Calculated properties

monoclinic Sn₂Pb₂S₂SeTe in Pm, 2/2 SL
functional: DFT (PBEsol)
mean interatomic distance between tin and its 2 nearest neighbouring atoms: 2.812 Å
mean interatomic distance between lead and its 2 nearest neighbouring atoms: 2.916 Å